DFT results

Calculations on IrPd$_{3}$B$_{2}$ (Pm, No. 6) with r2SCAN yield a V$_{zz}$(Ir) of -12.4 ×10²¹ V/m², a quadrupole asymmetry parameter for iridium of 0.30, an abs(C$_{Q}$) for Ir of 244 MHz and a highest zero-field quadrupole resonance frequency of the Ir nuclei of 124 MHz.
With r2SCAN+rVV10, we obtain for BaPdPtBi2 (P21/m) a V$_{zz}$(Pt) of 10.6 ×10²¹ V/m² and a quadrupole asymmetry parameter for platinum of 0.89.
Calculations on Pd$_{3}$Pt$_{2}$Zn$_{2}$ (C2/m, No. 12) with r2SCAN yield a V$_{zz}$(Pt) of -5.51 ×10²¹ V/m² and a quadrupole asymmetry parameter for platinum of 0.33.
Calculations on RbTlIrF$_{6}$ (P$\bar{3}$1c, No. 163) with r2SCAN yield a V$_{zz}$(Ir) of -44.8 ×10²¹ V/m², a quadrupole asymmetry parameter for iridium of 0.31, an abs(C$_{Q}$) for Ir of 884 MHz and a highest zero-field quadrupole resonance frequency of the Ir nuclei of 449 MHz.
With r2SCAN, we obtain for Ba$_{8}$SrIn$_{4}$N (I4/m, No. 87) a V$_{zz}$(Sr) of -4.82 ×10²¹ V/m², a quadrupole asymmetry parameter for strontium of 0.00, an abs(C$_{Q}$) for Sr of 35.6 MHz, a highest zero-field quadrupole resonance frequency of the Sr nuclei of 5.93 MHz, a V$_{zz}$(In) of 2.97 ×10²¹ V/m² and a quadrupole asymmetry parameter for indium of 0.00.
With r2SCAN+rVV10, we obtain for Tl$_{3}$Pb$_{2}$NpTe$_{6}$ (C2/m, No. 12) a V$_{zz}$(Pb) of -3.65 ×10²¹ V/m² and a quadrupole asymmetry parameter for lead of 0.54.
With r2SCAN+rVV10, we obtain for Ba5AuBi2O (P4/mmm) a V$_{zz}$(Au) of 30.0 ×10²¹ V/m², a quadrupole asymmetry parameter for gold of 0.00, an abs(C$_{Q}$) for Au of 397 MHz and a highest zero-field quadrupole resonance frequency of the Au nuclei of 198 MHz.
With r2SCAN, we obtain for Co$_{2}$PtSb$_{6}$ (P$\bar{3}$1m, No. 162) a V$_{zz}$(Pt) of -4.96 ×10²¹ V/m² and a quadrupole asymmetry parameter for platinum of 0.00.